Calculations on orthorhombic SrNiCu$_{3}$ (Cmcm) with r²SCAN yield a density of states at the Fermi level of 0.44 per eV per atom.
With r2SCAN+rVV10 shifted to the HSE06 gap, we obtain for orthorhombic Rb$_{5}$O$_{2}$Br (Cmcm) a calculated optical absorption onset relative to E$_{g}$ of 0.20 eV, an energy at which direct absorption first reaches 10 per micrometre of 3.08 eV, an α at 589 nm (direct transitions only) of 3.9 per μm and a photovoltaic efficiency limit of a 0.5 μm film from direct optical transitions of 22.2 %.
Calculations on rhombohedral BaPdF$_{6}$ (R$\bar{3}$) with r²SCAN yield a conduction-band effective mass parallel to the ab plane of 3.4 mₑ and an effective electron mass in the c direction of 7.5 mₑ.
With r²SCAN, we obtain for monoclinic La$_{2}$PtGe (P2$_{1}$/m) a C11 of 96.5 GPa, a C12 of 49.2 GPa, a C13 of 54.4 GPa, a C22 of 111 GPa, a C23 of 68.3 GPa and a C33 of 111 GPa.
With r²SCAN, we obtain for CrRh4Pt (Pmmm) a V$_{zz}$ at the Cr nucleus of 0.91 ×10²¹ V/m², a quadrupole asymmetry parameter for chromium of 0.80, a Cr NQCC (absolute value) of 3.29 MHz and a highest pure quadrupole resonance frequency of chromium of 1.81 MHz.
With r²SCAN, we obtain for hexagonal Hf$_{3}$Zr$_{3}$CoAl$_{2}$ (P$\bar{6}$2m) a V$_{zz}$ at the Al nucleus of 2.87 ×10²¹ V/m², a quadrupole asymmetry parameter for aluminum of 0.00, an Al NQCC (absolute value) of 10.2 MHz and a highest pure quadrupole resonance frequency of aluminum of 3.05 MHz.
With r²SCAN, we obtain for cubic Y$_{4}$ON$_{3}$ (Pm$\bar{3}$m) a V/N of 14 Å^3/atom.
Calculations on monoclinic La$_{3}$Au$_{2}$N (C2/c) with r²SCAN yield an unscreened Drude plasma energy of 1.96 eV, a lowest principal unscreened plasma frequency of 1.76 eV, a first (lowest) plasmon energy of 10.98 eV, a localized surface plasmon resonance quality factor −ε$_{1}$/ε$_{2}$ at 633 nm of 0.16, an absorptance averaged over the solar spectrum in the opaque limit of 51 % and a visible light transmission (VLT) through a 10 nm film of 51 %.
Calculations on tetragonal CeGa$_{6}$ (P4/nbm) with r²SCAN yield a crystal density of 6.65 g/cc. When it is measured, the density is 6.59 g/cm³ (PuGa6 type, X-ray density, X-ray diffraction).
Calculations on BaCa3Al8 (R3m) with r²SCAN yield a reflectance trough wavelength of 530 nm and a reflectance at the dip minimum of 55 %.
With r2SCAN+rVV10, we obtain for monoclinic C$_{8}$H$_{8}$ClNO (Cc) an electron band mass of 5.10 mₑ.
With r2SCAN+rVV10, we obtain for C7H8Cl2O4 (C2) a number of electrons in occupied 2p states per C atom of 2.5, an occupied C 2p band center relative to the valence band maximum of -4.96 eV, a number of electrons in occupied 1s states per H atom of 0.7, an occupied H 1s band center relative to the valence band maximum of -4.71 eV, a number of electrons in occupied 2p states per O atom of 4.5 and an occupied O 2p band center relative to the valence band maximum of -3.71 eV.
Calculations on orthorhombic MgCrBO$_{4}$ (Pnma) with r2SCAN+U yield a C11 of 257 GPa, a C12 of 101 GPa, a C13 of 97.3 GPa, a C22 of 304 GPa, a C23 of 123 GPa and a C33 of 403 GPa.
Calculations on orthorhombic NaB(OH)$_{4}$ (P2$_{1}$2$_{1}$2$_{1}$) with r²SCAN yield a B/G ratio of 2.06, a longitudinal sound velocity of 5.51 km s⁻¹, a transverse speed of sound of 2.99 km s⁻¹, a Debye velocity of 3.34 km s⁻¹, a Debye temperature T$_{D}$ of 494 K and a κ$_{ph}$,min of 1.6 W m-1 K-1.
Calculations on trigonal Li$_{2}$AcRhH$_{8}$ (P$\bar{3}$m1) with r²SCAN yield a V$_{zz}$ at the Rh nucleus of 1.86 ×10²¹ V/m² and a quadrupole asymmetry parameter for rhodium of 0.00.
Calculations on La8SnSb5 (I-4) with r2SCAN+rVV10 yield a V/N of 33 Å^3/atom.